Calculated properties

[GFN1-xTB (tight binding)] WSSe (#156), +2.4% biaxial strain in the (0001) plane: electron band mass = 0.62 m_e
[PBE] beta-tridymite SiO₂, +1.5% shear strain between [0001] and [1-100]: electron band mass = 0.59 m_e; vs measured: SiO2 (amorphous): electron mass = 0.5 m_e (film, tunnelling effective mass, thermally grown thin oxide, Fowler-Nordheim tunnelling)
[PBEsol] HfGeSi₂O₈ (#6), -1.5% biaxial strain in the (010) plane: electron band mass = 0.59 m_e
[PBEsol] Sb₂AlFeO₆ (#25) (remark: not the ground state; doubtful: the gap is so narrow that the bands may be inverted): electron band mass = 1.71 m_e
[r²SCAN] KAlTi₂O₆ (#123): electron band mass = 0.46 m_e
[LDA] Sn2GeSiN4 (Pmc21): electron band mass = 0.29 m_e
[LDA] ZrSn₄S₈Se₂ (#156): electron band mass = 0.52 m_e
[revTPSS] ZrGeO₄ (#59): electron band mass = 0.28 m_e
[PBE] GeSi2 (I-4m2), +2% uniaxial strain along [001], other dimensions held: electron band mass = 0.28 m_e
[GLLB-SC] InGaTe₂, 2D form (remark: doubtful): electron band mass = 0.14 m_e
[PBEsol] LiGaO₂ (#92), on the lattice of LiAlO2: electron band mass = 0.41 m_e
[GLLB-SC] m-HfO₂, at 7.5 GPa: electron band mass = 1.37 m_e
[PBEsol] Mg3Se2S (Cmc21), +1.5% biaxial strain in the (010) plane: electron band mass = 0.21 m_e
[LDA] MgO, +2.4% biaxial strain in the (001) plane: electron band mass = 0.34 m_e
[PBE] Ruddlesden-Popper Sr2SnO4 (I4/mmm), -2.4% biaxial strain in the (100) plane: electron band mass = 0.36 m_e
[r²SCAN] MgSnZn2O4 (C2/m): electron band mass = 0.66 m_e